The (11-20) surface of Au2Cu2Sn3Bi (P3m1) (8.6 Å film) was studied in HSE06 (remark: doubtful: it includes the strain energy of another functional's geometry), where its surface energy equals 0.68 J/m².

Within r2SCAN, a (010) slab of LuO2 (C2/m) (film 5.3 angstroms in thickness) is found to have a surface energy of 1.68 J/m².

A (110) slab of KAuC2 (P4/mmm) (film 14.9 angstroms in thickness) was studied in HSE06, where its surface energy equals 0.14 J/m².

Within r2SCAN+SOC, a (100) slab of LaCuRhGe2 (I-4m2) (film 8.4 angstroms in thickness) (remark: doubtful: it includes the strain energy of another functional's geometry) is found to have a surface energy of 1.24 J/m².

A (110) slab of Zr5Rh4Cu (P4/mmm) (film 7.0 angstroms in thickness) was studied in AM05 (remark: doubtful: it includes the strain energy of another functional's geometry), where its surface energy equals 1.80 J/m².

Within PBEsol, a (010) slab of Au8CuGe2 (C2/m) (film 10.6 angstroms in thickness) is found to have a surface energy of 0.99 J/m².

Within HISS, a (110) slab of ThSi2-type YSi2 (film 8.3 angstroms in thickness) (remark: doubtful: it includes the strain energy of another functional's geometry) is found to have a surface energy of 0.74 J/m².

Within MS-PBEl, a (010) slab of YB2C (Pbam) (film 3.4 angstroms in thickness) (remark: doubtful: it includes the strain energy of another functional's geometry) is found to have a surface energy of 2.37 J/m².